First-principles data

Compound & Space group & System & Theory & Calculated band gap [eV] \\
\hline
trigonal Ti$_{2}$NbSe$_{3}$Te$_{3}$ & P3m1 & on the lattice of Hf2NbSe3Te3 & HSE06 & 0.00 \\
monoclinic ordered SnS$_{1.5}$Se$_{0.5}$ & C2/m & - & r²SCAN+D3(BJ) & 1.09 \\
tetragonal Li$_{2}$TlNbO$_{4}$ & I$\bar{4}$2m & - & HSE06 & 4.30 \\
rhombohedral PbLaBiZrO$_{6}$ & R3 & - & r²SCANh & 3.86 \\